At the MACE-MPA-0 (machine-learned potential) level, BaPbHf2O6 (Pmm2) shows an isotropic shear modulus μ (Hill approximation) of 79.14 GPa, a VRH Young's modulus of 202.5 GPa, a Poisson's ratio νH in the Hill approximation of 0.279, a longitudinal wave velocity of the polycrystalline aggregate of 5.366 km s⁻¹, a transverse acoustic velocity vT in polycrystalline form of 2.970 km s⁻¹ and a Debye temperature from elastic constants of 401.6 K.

At the r2SCAN meta-GGA level, Pd5Ga (Pmmn) shows a ρ of 11.32 g/cm3, an average nearest-neighbor distance ⟨dNN⟩ of 2.717 Å, a cell parameter a of 3.882 Å, a cell length b of 8.251 Å, a lattice parameter c of 5.511 Å and an average Ga-site bond length (12 nearest neighbors) of 2.740 Å.

According to r2SCAN+rVV10, SnGeO₂ (Pc) (biaxially strained by +1% in the (010) plane, cell otherwise fixed) has a computed minimum direct energy gap of 2.215 eV.

At the TM level, C₆H₁₈BGaO (P2₁/c) shows a computed minimum direct energy gap of 5.473 eV.

According to WC, Rb₂AuBi (Cmcm) has an average electron effective mass of 0.20 m_e.

At the r2SCAN meta-GGA level, Cs₂N₂F (C2/m) shows an average Cs-site bond length (8 nearest neighbors) of 3.169 Å.

At the r2SCAN meta-GGA level, RbFeI₃ (P6₃/mmc) (up-up-down-down magnetic structure) shows a magnetization M of 0.00 μB per atom.

According to DFT (PBEsol), RbBaRhF₆ (F-43m) (remark: without LO-TO splitting) has a highest-frequency Γ mode without LO–TO splitting of 542 1/cm.

According to DFT (PBEsol), CaAg6Sb2 (P4/mmm) has a ΔHf of -0.17 eV/atom.

At the r2SCAN meta-GGA level, CrRuGa (P3m1) shows a magnetization M of 0.96 μB per atom.

At the HSE06 hybrid DFT level, MgBi₄O₈ (P-1) shows a V/N of 15.2 A^3/atom.

At the r2SCAN meta-GGA level, Ba8Cu3Au3Zn2 (Fmm2) (Fmm2 order with 100% unlike pairs) shows a cell parameter a of 9.297 Å, a cell length b of 9.316 Å, a lattice parameter c of 25.11 Å, a ρ of 6.142 g/cm3 and an average nearest-neighbor distance ⟨dNN⟩ of 3.008 Å.